According to DFT-r2SCAN, Zn2Na2O3 [P4_32_12, No. 96] (T = 300 K) has a frequency below which heat is carried (50%) of 50 cm-1 and a frequency below which heat is carried (90%) of 144 cm-1. At the DFT-r2SCAN level, Ta5B6 [Cmmm] (at 300 K) shows a frequency below which heat is carried (50%) of 127 cm-1 and a frequency below which heat is carried (90%) of 184 cm-1. At the DFT-r2SCAN level, SrGeV2O8 [C2/c] (at 600 K) shows a frequency below which heat is carried (50%) of 56 cm-1 and a frequency below which heat is carried (90%) of 397 cm-1. At the DFT-r2SCAN level, ordered Ga0.5Al0.5O [R-3m, No. 166] (T = 300 K) (remark: These force constants put the top of the spectrum at 736 cm⁻¹, where frozen waves give 822, so the fit is doubtful) shows a frequency below which heat is carried (50%) of 187 cm-1 and a frequency below which heat is carried (90%) of 418 cm-1. At the r2SCAN+U level, MnCs2F4 [I4/mmm, No. 139] (T = 300 K) shows a frequency below which heat is carried (50%) of 35 cm-1 and a frequency below which heat is carried (90%) of 205 cm-1. At the DFT-r2SCAN level, GdRbO2 [R-3m, No. 166] (T = 300 K) shows a frequency below which heat is carried (50%) of 81 cm-1 and a frequency below which heat is carried (90%) of 159 cm-1. According to r2SCAN+rVV10, Th2NaRb3S6 [C2/m, No. 12] (T = 300 K) has a frequency below which heat is carried (50%) of 39 cm-1 and a frequency below which heat is carried (90%) of 88 cm-1. According to DFT-r2SCAN, AlZn2CuSe4 [I-42m, No. 121] (T = 300 K) has a frequency below which heat is carried (50%) of 38 cm-1 and a frequency below which heat is carried (90%) of 77 cm-1. According to r2SCAN+U, MoUO5 [Pcca, No. 54] (T = 300 K) has a frequency below which heat is carried (50%) of 67 cm-1 and a frequency below which heat is carried (90%) of 227 cm-1. According to DFT-r2SCAN, Pd2Sn [Pnma] (at 300 K) has a frequency below which heat is carried (50%) of 48 cm-1 and a frequency below which heat is carried (90%) of 126 cm-1. According to r2SCAN+U, TaFeO4 [Pbcn, No. 60] (T = 300 K) has a frequency below which heat is carried (50%) of 66 cm-1 and a frequency below which heat is carried (90%) of 195 cm-1. At the r2SCAN+rVV10 level, LaHICl [P6_3mc, No. 186] (T = 600 K) shows a frequency below which heat is carried (50%) of 46 cm-1 and a frequency below which heat is carried (90%) of 114 cm-1.